Crystal	Symmetry	observed	Theory	Formation energy [eV per atom]
hexagonal GeRuU	P-62m	-	DFT-r2SCAN	-0.54
ilmenite-type ZnSiO3	R-3	ZnSiO3 (phase not stated): formation enthalpy -1260 kJ/mol (298 K)	DFT-r2SCAN	-2.38
Hf3Ni4Be2Si2	Immm	-	DFT-r2SCAN	-0.63
Ba5O(O2)3(OH)2	P1	-	DFT-r2SCAN	-2.10
rhombohedral potassium tetrafluoroborate (KBF4)	R3m	KBF4 (orthorhombic, Pnma): formation enthalpy -1886 kJ/mol	DFT-PBE	-3.00
cubic perovskite CsF3Yb	Pm-3m	-	r2SCAN+rVV10	-3.64
hexagonal cesium vanadium trichloride	P63/mmc	-	DFT-PBE	-1.62
tetragonal Ni9Si2Ti	P4/mmm	-	DFT-r2SCAN	-0.44
Ni2CoSiS4	C2	-	DFT-r2SCAN	-0.51
orthorhombic AlCsO6Ti2	Immm	-	r2SCAN+rVV10	-3.19
rhombohedral Be4MgSY2	R-3m	-	DFT-r2SCAN	-0.56
monoclinic S3SiSr	P21/c	-	r2SCAN+rVV10	-1.43
orthorhombic AgInSe4Sn	Imma	-	r2SCAN+rVV10	-0.48
Cs2MgF4	I4/mmm	-	r2SCAN+rVV10	-3.40
hexagonal RhSb2Zr6	P-62m	-	DFT-r2SCAN	-0.74
monoclinic AlCuF5	P2/m	-	DFT-r2SCAN	-2.97
Cd2SiTe4	I-4	-	DFT-r2SCAN	-0.36
tetragonal Ni9Sn	P4/mmm	-	DFT-r2SCAN	-0.02
rhombohedral Ba2Li14Pt3	R32	-	DFT-r2SCAN	-0.26
tetragonal Cl6PoRb2	P42/m	-	r2SCAN+rVV10	-1.59
rhombohedral AlCr3Te8Zn2	R-3m	-	DFT-r2SCAN	-0.50
hexagonal Co4GaY	P-6m2	-	DFT-r2SCAN	-0.18
Li2TcCl6	C2/m	-	DFT-r2SCAN	-1.51
tetragonal CoGeTa	P4/nmm	-	DFT-r2SCAN	-0.31